Simulation summary

Crystal; Case; Theory; Remark; Result
NH* dissociation into H* and N* on Mo(110) with 7.1 preadsorbed NH per nm²; 1.12 nm² cell; r2SCAN+rVV10//rev-vdW-DF2; "the same calculation in rev-vdW-DF2 missed its lab check on clean surfaces' barriers; the layer has a lower arrangement that the search missed; the layer rearranges into a higher form than its reference, and a lower one may exist; the search may have missed a lower arrangement of the layer"; "reverse barrier referenced to the products adsorbed separately 1.57 eV; transition-state destabilization relative to the clean surface, both energies referenced to the gas (positive = less stable) 0.46 eV"
RuCl₂(CO)₂* → RuCl₂(CO)* + CO* on Ru(0001) precovered with 5.9 Cl atoms/nm²; 1.02 nm² cell; r2SCAN+rVV10//rev-vdW-DF2; "the same calculation in rev-vdW-DF2 missed its lab check on clean surfaces' barriers; an adsorbed state may be short-lived; the barrier may be too high, as the path starts above the reactants' lowest state; the saddle has no imaginary mode on a rigid slab; the barrier may be too low, as DFT didn't follow the whole path; an earlier saddle may be higher"; reverse barrier referenced to the products adsorbed separately 1.52 eV